{"compound": "triclinic Al₂Si₂O₉H₄", "space_group": "P1", "method": "r²SCAN+rVV10", "bulk modulus [GPa]": 69, "expt.": "bulk modulus = 47.9 GPa (kaolinite)"}
{"compound": "Sn2Se3", "space_group": "P-3m1", "method": "HSE06", "computed band gap [eV]": 0.00}